DFT results

isotropic Eliashberg theory in PBEsol gives Ti2GaGe3 (Amm2) a superconducting critical temperature Tc from the isotropic Eliashberg equations of 0.0 K.